First-principles data

| formula | system | theory | remark | transition level above valence band of amorphous La2O3 (+1/-1) [eV] |
|---|---|---|---|---|
| H-decorated O vacancy near the interface of amorphous La2O3 on amorphous SiO2 | in the amorphous La2O3, 0.5 Å away from interface 1 | HSE | one site in one model; includes a wider rearrangement of the stack; this method missed its lab check | 3.66 |